r2SCAN+D3(BJ) gives a neutral Cu interstitial in TaWSSe3 (P3m1) (24-atom cell) a density of states within about 0.4 eV of the Fermi energy of 0.252 states/eV per atom.

HSE06@PBE predicts that a freestanding sheet of GaTe (R3m, #160) (number of layers: 3) (remark: doubtful) has a VBM depth below vacuum of 5.04 eV. Experiment gives GaTe (C2/m) an ionisation energy of 4.95 eV.

SevenNet-0 (machine-learned potential) gives Sr incorporated on the Ca sublattice in perovskite NiCaH$_{3}$ (1/8 substitution) a substitutional energy of 0.53 eV.

rev-vdW-DF2 gives a freestanding sheet of Mo$_{2}$S$_{3}$Se (C2/m, #12) (1L) (remark: doubtful) a VBM depth below vacuum of 5.76 eV.

PET-OMAD-S (machine-learned potential) predicts that SnSi$_{2}$Ge$_{3}$ (P3m1, #156) has an average volume per atom of 23.5 Å³/atom.

PBE gives the (100) face of Al$_{4}$GaP$_{5}$ (Imm2, #44) (5.8-Å-thick slab) an E$_{surf}$ of 0.93 J m⁻².

PBEsol predicts that a neutral F interstitial defect in GaAlB$_{4}$N$_{6}$ (Pm, #6) (24-atom cell, μ$_{i}$ = μ$_{i}$(pure element)) has a formation enthalpy of 2.78 eV.

HSE06@PBE predicts that a (001) film of ZnF2 (about 8 Å thick, with Cd for the outermost Zn) has an E$_{vac}$ − E$_{CBM}$ of 3.28 eV.